With HSE, we obtain for orthorhombic La2Cu2Sn (Immm) (remark: without LO-TO splitting) a maximum zone-center phonon frequency (no LO-TO splitting) of 153 cm⁻¹.

With r²SCAN+D4, we obtain for SrCu2O2 (I41/amd) (-1.6% uniaxial strain along [110]) a calculated minimum direct energy gap of 1.972 eV. In the lab, SrCu2O2 (I41/amd) shows a band gap of 3.2 eV (p-type).

With PET-OMat-S (machine-learned potential), we obtain for K2Cs2SSe (P4mm) a minimum optical phonon frequency ω_min at the Γ point (imaginary modes negative) of -48.34 cm⁻¹.

Calculations on tetragonal BaMg4Ga2Sn (P4/mmm) with r²SCAN (remark: without LO-TO splitting) yield a maximum zone-center phonon frequency (no LO-TO splitting) of 247 cm⁻¹.